crystal  symmetry  system  method  remark  result
HfZrO4  Pc, No. 7  H interstitial next to an O vacancy, 1Hf+2Zr-coordinated O site (mean 2.11 Å), net spin polarization 0 μB in the +1 charge state and 1 μB in the 0 charge state  HISS  one charge is never the lowest (negative U); this method missed its lab check  transition level above valence band (+1/0) 5.64 eV; transition level below conduction band (+1/0) 0.85 eV
CH3OH* dissociation to CH2OH* + H* on CO/Ru(0001) with 5.9 CO species/nm²  -  1.02 nm² surface supercell  harmonic transition-state theory on r²SCAN+rVV10//rev-vdW-DF2  the same calculation in rev-vdW-DF2 missed its lab check on clean surfaces' barriers; any barrier to entering the layer is left out  log10 of the reaction probability per collision from the gas (300 °C, if the layer doesn't block it) -0.5
the gas-phase reaction V(SiH3)Cl3 → VCl3 + SiH3  -  -  a collision-limit estimate on ωB97M-V//PBE0-D3(BJ)  not checked against measurements  log10 of an upper bound on the high-pressure rate constant in s⁻¹ (200 °C) 3.7; log10 of an upper bound on the high-pressure rate constant in s⁻¹ (300 °C) 6.2; log10 of an upper bound on the high-pressure rate constant in s⁻¹ (400 °C) 8.0
OH-terminated α-cristobalite SiO2(101) bearing 4.9 single Si–OH groups per square nanometer  -  C atom (in C6H20GeHfN3O3; bonded to 3 H and N; one of 6 alike) of the adsorbed product of the step Ge-O-H* + Hf(NMe2)4 → Ge-O-Hf(NMe2)3* + HNMe2 (earlier: GeCl4 binds at O-H and loses Cl as HCl, then H2O replaces the grafted group's Cl with OH, releasing HCl (three times)), surface coverage 0.61 nm⁻²  HSE06 ΔSCF on r²SCAN+rVV10 geometries  not checked against measurements; the product may have lower forms  core-level C 1s binding-energy shift (relative to C bonded to 3 H and N in gaseous Hf(NMe2)4, a mean over 8 such atoms) -0.31 eV
aqueous conversion of [Sn(C2O4)2(H2O)2] (octahedral, singlet, ligand bound by 4 carboxyl O) to [Sn(C2HO4)(C2O4)(OH)(H2O)2] (octahedral, singlet, ligand bound by 3 carboxyl O, protonated at carboxyl O)  -  balanced by liquid water; ligand, in any protonation state: oxalate  r²SCAN-D4/SMD//B3LYP-D4 with no outer waters  not checked against measurements  standard Gibbs energy change at 25 °C 6.0 kJ/mol
ZrO2(-111) (monoclinic, hydroxylated, 4.5 bridging OH/nm²)  -  band of the bend of OH bonded to Hf and two Zr (the lower in wavenumber of 2 such; one mode per cell) at the reacting site after the step O-HfCl3* + H2O → O-HfCl2(OH)* + HCl (earlier: HfCl4 binds at O-H and loses Cl as HCl), 1.3 nm² supercell  PBEsol  such values missed their lab check in r2SCAN+rVV10; the product may have lower forms  harmonic wavenumber 600 cm-1
zincblende InP  -  P vacancy next to As substituting for P, at the global minimum of its migration energy profile  DD-r²SCAN  a rival form or path lies close; the same calculation in r2SCAN missed its lab check  lowest principal value of the elastic dipole (positive if it expands the crystal) (charge -1, Fermi level at the valence band top) -12.9 eV; middle principal value of the elastic dipole (positive if it expands the crystal) (charge -1, Fermi level at the valence band top) -12.9 eV; highest principal value of the elastic dipole (positive if it expands the crystal) (charge -1, Fermi level at the valence band top) -1.1 eV
the reaction Pt(CO)* → Pt* + CO* on Si-terminated PtSi(011) (axes b < a < c) precovered with 5.1 Cl per nm²  -  1.58 nm² cell  optB88-vdW//rev-vdW-DF2  the same calculation in rev-vdW-DF2 missed its lab check on clean surfaces' barriers; the surface itself rearranges  activation barrier from the adsorbed reactant 1.38 eV; reverse activation barrier from the separately adsorbed products 0.00 eV; energy of the transition state less that on the clean surface, both relative to the gas 0.45 eV
gaseous PtH(CH3)2F  -  -  ωB97X-D3(BJ)  -  dipole moment 3.85 D
an O vacancy with added OH near the interface of nitrided SiO2 on the polar faces of 4H-SiC  -  0.9 Å into the amorphous SiO2 from interface 1, the Si face, (0001), of 4H-SiC against nitrided SiO2  HISS  one site in one model; shallow levels aren't counted; a lower structure may be missing  stable charge with the Fermi level at the VBM of 4H-SiC 1 e; stable charge with the Fermi level at the CBM of 4H-SiC -1 e
gaseous TiCl3  -  name: titanium trichloride  G0W0@ωB97X-D3(BJ)//ωB97X-D3(BJ)  not checked against measurements  binding energy of occupied level 1 (counted from the highest, with levels of like energy grouped) 9.7 eV; binding energy of occupied level 2 (counted from the highest, with levels of like energy grouped) 12.0 eV; binding energy of occupied level 3 (counted from the highest, with levels of like energy grouped) 12.6 eV; binding energy of occupied level 4 (counted from the highest, with levels of like energy grouped) 12.6 eV; binding energy of occupied level 5 (counted from the highest, with levels of like energy grouped) 13.4 eV; binding energy of occupied level 6 (counted from the highest, with levels of like energy grouped) 13.9 eV
ZnO (space group P6_3mc) doped with 5.9×10²⁰ cm⁻³ of Y replacing 1.39% of the Zn atoms  -  periodic charge-neutral doping, pristine r2SCAN lattice constants, SOC not included  TASK on r²SCAN geometries  not checked against measurements  number of free electrons per dopant 1
CoCl2(10-14) facet  -  ligand transfer Cl* + Al(CH3)3 → CH3* + AlCl(CH3)2, which hands CH3 to a top Co atom (originally bonded to 5 Cl), surface unit cell of 1.49 nm²  RPBE//r²SCAN+rVV10  not checked against measurements  adsorption energy before reaction (negative if bound) 0.18 eV; reaction energy (from the separated reactants to the separated products) 0.47 eV
monoclinic HfO2  P21/c  Ca on Hf's site next to interstitial H, charge 0, spin 1/2, about C1 symmetry, nucleus: H with 1 O at 0.99 Å, 1 Ca at 2.18 Å and 1 Hf at 2.43 Å, part of the defect, 2.99 Å from the atom with the most spin  PBEsol on HSE06 geometries  this charge is never the stable one  isotropic ¹H hyperfine coupling a -0.63 MHz; axial ¹H hyperfine coupling b (A∥ = a + 2b) 1.63 MHz; net spin on the atom (in its Voronoi cell) 0.000 electrons
hydrogenated amorphous silicon, with 10% H (modelled as H12Si108)  -  one H2 molecule, at one cell's bottleneck, in a ring of 13 Si atoms, centred 1.4 Å from the nearest atom of the undisturbed glass, closest contact H to H 1.62 Å  rev-vdW-DF2 on r²SCAN+rVV10 geometries  not checked against measurements; a learned potential made the glass; for the intact gas, which may also react with the glass  barrier to permeation (highest point of the easiest path through the glass, relative to the free gas) 0.84 eV; barrier to diffusion (highest point of the easiest path through the glass, relative to the lowest site) 0.85 eV
zincblende GaP  -  Cl substituting for P, total spin moment of 1 μB in the +1 charge state and 0 μB in the 0 charge state  DD-r²SCAN  one charge is never the lowest (negative U); one vibration describes it poorly; from an extrapolated curve; such barriers missed their lab check, and real ones can be far lower  classical capture barrier from the configuration-coordinate curves (hole capture at charge 0) 0.00 eV
alpha-Al2O3  -  Ru interstitial, charge +1, spin 1/2, about Ci symmetry, nucleus: Al with 6 O at 1.84 to 1.97 Å, 3.67 Å from the atom with the most spin, mean of 2 alike  DD-PBE0 on HSE06 geometries  -  net spin on the atom (in its Voronoi cell) 0.001 electrons
entrance-channel complex of the gas-phase In(NH2)F2 + NH3 → In(NH2)2F + HF protolysis  -  multiplicity = 1  r²SCAN-D4//ωB97X-D3(BJ)  not checked against measurements  enthalpy at 298 K relative to the separated reactants -115.1 kJ/mol
monoclinic Ga2O3  -  Si substituting for Ga next to Li substituting for Ga, charge +1, at a 4-fold site of Ga, C1 symmetry, local vibrational mode: the 3rd highest of 3, mainly a stretch of O-Si  HSE06 at r²SCAN's lattice  its lab check passed, but had no case like this; may lie within the host's longitudinal optical band  harmonic wavenumber 854 cm-1
MgO  Fm-3m, No. 225  Re substituting for Mg, total spin moment of 3 μB in the +2 charge state and 2 μB in the +1 charge state  HISS  such values missed their lab check  emission width at 0 K (hole capture at charge +1) 0.76 eV
metal-ferroelectric-metal stack of (111)-oriented Pca2_1 Hf0.5Zr0.5O2 and Ir(111) electrodes at zero bias  -  6 cation planes thick, ordered alloy, fcc Ir strained to fit the film, abrupt single-domain model, polarization counted from cubic fluorite, with 1/2 H added for each outermost cation at its top interface, polarized away from the top interface  r²SCAN+rVV10  not checked against measurements  out-of-plane electric field in the film (negative if it opposes the polarization) 0.5 MV/cm
(010)-oriented monoclinic HfO2 between (110)-oriented molybdenum electrodes with an additional 5.6 oxygen atoms per square nanometre  -  O atom (bonded to 1 Hf at 1.97 Å and 2 Mo at 2.03 to 2.09 Å; 3.4 Å from the defect's centre; 1.3 Å outside the electrode's outer plane) at Y on Hf's site (3.0 Å into the monoclinic HfO2(010) from the electrode's outer plane) in a stack  PBEsol ΔSCF on r²SCAN geometries  atoms' shifts narrowly missed their lab check; one small model of the interface; atoms move off their sites; the oxide's binding energies are probably too high  core-level O 1s binding energy (from the Fermi level, calibrated to one measured line) 531.06 eV
aqueous conversion of [Mn(C3H4N2)2(H2O)4]²⁺ (octahedral, sextet, ligand bound by 2 ring N, protonated at ring N ×2) to [Mn(C3H4N2)2(H2O)3]²⁺ (trigonal bipyramidal, sextet, ligand bound by 2 ring N, protonated at ring N ×2)  -  balanced by liquid water; ligand, in any protonation state: imidazole  ωB97M-V/SMD//B3LYP-D4 with no outer waters  not checked against measurements  standard Gibbs energy change at 25 °C 7.7 kJ/mol
4H-SiC  -  C vacancy next to vanadium substituting for Si, 4H polytype, charge +1, spin 1, on the hexagonal site of C and the hexagonal site of Si, about C3v symmetry, nucleus: C with 4 Si at 1.88 to 1.89 Å, 3.83 Å from the atom with the most spin, mean of 3 alike  r²SCAN on HSE06 geometries  -  net spin on the atom (in its Voronoi cell) 0.001 electrons